DFT results

formula; method; Ta-N distance to the leaving ligand in the reactant [Å]; total Wiberg-Mayer bond order to the leaving ligand; relaxed force constant of the bond that breaks [N/m]; Bader charge on the leaving ligand in the reactant [e]; electronic dissociation energy to unrelaxed fragments [kJ/mol]
the gas-phase reaction Ta(NH2)5 → Ta(NH2)4 + NH2; PBE0-D3(BJ); 2.024; 0.96; 289; -0.57; 439